First-principles data

r²SCAN+rVV10 gives MoGe2(100) with a Mg(0001) overlayer, lattice match 3 a work of separation of 1.93 J m⁻², a smallest cross-interface atomic separation of 2.53 Å and a contact potential V_c of -1.06 eV.
r²SCAN+rVV10 with HSE06 band edges gives Sm2O2S(0001) with a CuBS2(110) overlayer (remark: 4f levels left out) a valence band discontinuity ΔE_v (positive if higher in CuBS2) of 0.465 eV and a conduction band discontinuity ΔE_c (positive if higher in CuBS2) of -0.732 eV.
r²SCAN+rVV10 gives CuGaSe2(110) with an AgInTe2(001) overlayer a work of separation of 0.463 J m⁻², a smallest cross-interface atomic separation of 2.55 Å and an interface dipole barrier of 0.419 eV.
r²SCAN+rVV10 gives SiB3(100) with an Au(100) overlayer, lattice match 4 (remark: this method failed a lab check: work of separation) a work of separation of 3.01 J m⁻².
r²SCAN+rVV10 predicts that ML PtTe2 supported on Pt(111) has an unrelaxed W_sep of 1.76 J m⁻², an out-of-plane spacing between the 2D layer and the electrode of 2.40 Å, a work function Φ of the contact of 5.90 eV and a change in E_vac after adding the 2D layer of -1.16 eV.
r²SCAN+rVV10 gives TiO2(100) [P42/mnm] with a SrZrN2(10-14) overlayer a work of separation of 0.815 J m⁻², a smallest cross-interface atomic separation of 2.55 Å and an interface dipole barrier of -2.57 eV.
HSE06 + spin-orbit coupling gives In0.9375Al0.0625As0.875Sb0.125/In0.3125Al0.6875As0.5625Sb0.4375 on GaSb(001) a conduction band discontinuity ΔE_c (positive if higher in In0.3125Al0.6875As0.5625Sb0.4375) of 0.942 eV, a valence band discontinuity ΔE_v (positive if higher in In0.9375Al0.0625As0.875Sb0.125) of -0.00640 eV, a calculated band gap E_g of In0.9375Al0.0625As0.875Sb0.125 of 0.250 eV and a calculated band gap E_g of In0.3125Al0.6875As0.5625Sb0.4375 of 1.19 eV.
r²SCAN+rVV10 predicts that ZnSnSb2(101) with a ScPtSb(110) overlayer, lattice match 3 has a work of separation of 1.31 J m⁻², a smallest cross-interface atomic separation of 2.62 Å and an interface dipole barrier of -0.405 eV.
r2SCAN predicts that an amorphous SiO2/HfO2 gate stack with 50% Ge–50% Ta oxide dipole layer (remark: a learned potential made the glass) has a V_th shift of -0.232 V, an added stack thickness Δt of 3.03 Å and an E_form per cation w.r.t. crystalline oxide of 0.259 eV.
r²SCAN+rVV10 gives CuGaSe2(101) with a CaGe2O5(010) overlayer a work of separation of 0.585 J m⁻², a smallest cross-interface atomic separation of 1.89 Å and an interface dipole barrier of -0.850 eV.
r²SCAN+rVV10 gives TeO2(101) with a PdHg(101) overlayer (remark: this method failed a lab check: work of separation) a work of separation of 0.600 J m⁻².
r2SCAN predicts that NaBaHg6 [P-6m2] has a formation energy per atom of -0.3 eV per atom.
r2SCAN gives WSi2 on AlP(001) an interface energy per unit area of 2.04 J m⁻².
r²SCAN+rVV10 with HSE06 band edges predicts that a TiTe2(0001)/BeS(110) Schottky contact (remark: this method failed a lab check: a barrier's change between two metals on one substrate) has an n-type Schottky barrier of 1.81 eV and a p-type Schottky barrier of 2.27 eV.
r²SCAN+rVV10 with HSE06 band edges predicts that R-3c FeBO3(0001) on C2/c VS4(11-1) has a valence band discontinuity ΔE_v (positive if higher in FeBO3) of -2.47 eV and a conduction band discontinuity ΔE_c (positive if higher in FeBO3) of -0.291 eV.
r²SCAN+rVV10 predicts that Sb(0001) with a TaNi3(001) overlayer has a work of separation of 2.37 J m⁻², a smallest cross-interface atomic separation of 2.42 Å and a contact potential V_c of 0.695 eV.
r²SCAN with HSE06 band edges predicts that the CoSn/SiO2 interface (remark: a learned potential made the glass; doubtful) has a p-type Schottky barrier of 4.90 eV.
r²SCAN+rVV10 gives Ti3AlC(111) with a Ti(0001) overlayer a work of separation of 5.66 J m⁻², a smallest cross-interface atomic separation of 2.09 Å and a contact potential V_c of -0.757 eV.
r²SCAN+rVV10 with HSE06 band edges predicts that ML phosphorene supported on In(001) (remark: this method failed a lab check: a barrier's change between two contacts, against spectra) has an n-type Schottky barrier of 0.313 eV and a p-type Schottky barrier of 1.20 eV.
r²SCAN+rVV10 predicts that Fm-3m Al(111) on Pnna BiTaO4(100), fit 2 (remark: this method failed a lab check: work of separation) has a work of separation of 1.88 J m⁻².
r²SCAN+rVV10 with HSE06 band edges predicts that a Cu(110)/Bi2Se3(0001) Schottky contact (remark: this method failed a lab check: a barrier's change between two metals on one substrate) has a p-type Schottky barrier of 1.26 eV.
r2SCAN predicts that Nb2CP MAX phase (partner: Ru(0001), face: (0 0 1)) has a W_adh with Ru(0001) (DFT, r²SCAN) of 4.92 J m⁻².
r²SCAN+rVV10 with HSE06 band edges gives a bilayer with Mo0.5W0.5Te2 on top of PtSSe a conduction band discontinuity ΔE_c (positive if higher in Mo0.5W0.5Te2) of 0.241 eV.
r²SCAN+rVV10 gives GaGeTe on InSe a binding energy between the layers of 12.1 meV Å⁻², a d_interlayer of 3.66 Å and an interfacial dipole step ΔV of -0.123 eV.